DFT results

4H-silicon carbide in P6_3mc, hexagonal, S–vacancy complex (S_C–v_Si), 4H polytype, charge +1, spin 3/2, on the hexagonal site of Si and the quasi-cubic site of C, about Cs symmetry, nucleus: Si with 4 C at 1.85 to 1.90 Å, 1.85 Å from the atom with the most spin, mean of 2 alike; DFT-HSE06 (remark: a state with opposed spins is lower; the ground state is unsure; the isotropic part lacks core polarization); ²⁹Si A-tensor principal component of least magnitude 10.5 MHz; intermediate-magnitude principal value of the ²⁹Si hyperfine tensor 10.8 MHz; ²⁹Si principal hyperfine coupling constant of largest magnitude 11.1 MHz